{"compound": "H interstitial defect in amorphous InGaZnO4, cooling rate = 3 K/ps", "system": "168-atom sample no. 6", "method": "r²SCAN + transition-state theory", "remark": "a learned potential made the glass; not checked against measurements", "DH/DD at 100 °C": 1.8, "DH/DD at 200 °C": 1.5, "DH/DD at 300 °C": 1.4, "DH/DD at 400 °C": 1.3}
{"compound": "H_i defect in amorphous Sn-Zn oxide, cation ratio Sn:Zn = 1:2", "system": "154-atom sample no. 5", "method": "r²SCAN + transition-state theory", "remark": "a learned potential made the glass; not checked against measurements", "DH/DD at 100 °C": 2.0, "DH/DD at 200 °C": 1.7, "DH/DD at 300 °C": 1.6, "DH/DD at 400 °C": 1.5}
{"compound": "H_i defect in amorphous In-Hf oxide, cation ratio In:Hf = 5:1", "system": "155-atom sample no. 4", "method": "r²SCAN + transition-state theory", "remark": "a learned potential made the glass; not checked against measurements", "DH/DD at 100 °C": 2.8, "DH/DD at 200 °C": 2.1, "DH/DD at 300 °C": 1.7, "DH/DD at 400 °C": 1.6}
{"compound": "interstitial H in amorphous In-Ga-Zn oxide (In:Ga:Zn = 1:1:2)", "system": "162-atom sample no. 3", "method": "r²SCAN + transition-state theory", "remark": "a learned potential made the glass; not checked against measurements", "DH/DD at 100 °C": 2.8, "DH/DD at 200 °C": 2.2, "DH/DD at 400 °C": 1.8}